Computed values

Formula  Space group  Case  Functional  Isomeric shift of iridium referred to Ir metal [mm/s]
SrPdIrO6  P-31c  193Ir Mössbauer spectrum  r2SCAN  0.87
NbIr$_3$  P6$_3$/mmc  Mössbauer signal from 193Ir nuclei  r2SCAN  0.60
Ba$_2$Ir$_2$In$_3$  C2/m  Mössbauer signal from 193Ir nuclei  r2SCAN  0.03
Y$_3$Rh$_2$Ir  P$\bar{3}$m1  Mössbauer signal from 193Ir nuclei  r2SCAN  1.77